DFT results

| crystal | space group | system | functional | remark | result |
|---|---|---|---|---|---|
| Cu3Ni2Sr | P6/mmm | - | DFT-HSE06 | doubtful | average DOS within approximately ±0.2 eV of the Fermi level 0.280 states/eV per atom |
| Ag2Al2SSe3 | C2 | - | DFT-PBEsol | - | orientationally averaged effective hole mass (harmonic average) 0.418 m₀; shear modulus (VRH average) 17.44 GPa; aggregate Young's modulus Y (VRH) 46.69 GPa; ω_max(Γ) of the simulation cell 410.7 cm⁻¹; Hill-averaged Poisson ratio 0.338; longitudinal sound velocity vl (polycrystalline) 3.837 km s⁻¹ |
| BaCuAl2 | R-3m | on the lattice of BaPtAl2 | MS2 | - | average DOS within approximately ±0.2 eV of the Fermi level 0.772 states/eV per atom; average Fermi velocity 4.144 10⁵ m/s |
| GaPt2SrTi | I-4m2 | under biaxial strain of -1.5% in the (001) plane, other dimensions fixed | PET-OMAD-S (machine-learned potential) | without LO-TO splitting | highest optical phonon frequency at Γ 256 cm⁻¹ |
| η-N2Ti3 | - | pressurized to 20 GPa | DFT-HSE06 | without LO-TO splitting | highest optical phonon frequency at Γ 642 cm⁻¹ |
| AgCuIn2Te4 | I-4 | - | HISS+SOC | - | theoretical energy gap 0.97 eV |
| Ge5STe4 | R3m | - | r2SCAN+rVV10 | doubtful: it relaxed to a cell whose proportions differ from the given one's by over 8% | E_form 0.03 eV/atom |
| Ag3F2Se | Immm | - | DFT-PBEsol | - | E_form -0.66 eV/atom |